Calculated properties

| compound | symmetry | method | absorption cross section per particle volume (C_abs/V) for a small sphere immersed in water, 400 to 700 nm [μm²/μm³] | absorption cross section per particle volume (C_abs/V) for a small sphere immersed in water, 700 to 1350 nm [μm²/μm³] |
|---|---|---|---|---|
| AlAu3Pd3 | Cmmm | r²SCAN | 21 | 5.7 |
| Ta2Ge | I4/mcm | r²SCAN | 11 | 5.7 |
| SnRhHf | P-62m | r²SCAN | 9.3 | 4.0 |
| La8CO4N3 | R-3m | r²SCAN | 13 | 30 |
| Au2CaSi | Cmcm | r²SCAN | 14 | 7.2 |
| Pt2CaSi2 | P4/nmm | r²SCAN | 29 | 4.6 |
| SnTl3Li4 | I4/mmm | r²SCAN | 9.5 | 1.0 |
| Pd3CoLa2Ge4 | P4mm | r²SCAN | 20 | 7.7 |